Simulation summary

- BaCuSi2P3 (P21/m): r2SCAN meta-GGA net magnetization 0.00 μ_B/atom
- monoclinic Cs<sub>2</sub>SnSe<sub>3</sub> (C2/m): r2SCAN+rVV10 net magnetization 0.00 μ_B/atom
- rhombohedral Li<sub>2</sub>Pd<sub>2</sub>Sb (R-3m): DFT (PBE) net magnetization 0.00 μ_B/atom
- trigonal antimony(III) oxide (Sb<sub>2</sub>O<sub>3</sub>) (P321): r2SCAN+rVV10 net magnetization 0.00 μ_B/atom
- tetragonal KLiTe (P4/nmm): r2SCAN meta-GGA net magnetization 0.00 μ_B/atom
- tetragonal Zr<sub>2</sub>TiVSb<sub>2</sub> (P-4m2): r2SCAN meta-GGA (remark: the magnetic order is undecided) net magnetization 0.06 μ_B/atom
- tetragonal ThPd<sub>2</sub>Si<sub>2</sub> (I4/mmm): DFT (PBEsol) net magnetization 0.00 μ_B/atom
- cubic LiMg<sub>3</sub>Au<sub>4</sub>Ge<sub>4</sub> (P-43m): r2SCAN meta-GGA net magnetization 0.00 μ_B/atom
- orthorhombic Na<sub>2</sub>CaCdSb<sub>2</sub> (Pmc2<sub>1</sub>): r2SCAN meta-GGA net magnetization 0.00 μ_B/atom
- tetragonal BaThIr<sub>2</sub>N<sub>2</sub> (P-4m2): r2SCAN meta-GGA net magnetization 0.00 μ_B/atom
- NaCdSb (Pnma): r2SCAN meta-GGA net magnetization 0.00 μ_B/atom
- cubic Mg<sub>2</sub>PdCd (Fm-3m): r2SCAN meta-GGA net magnetization 0.00 μ_B/atom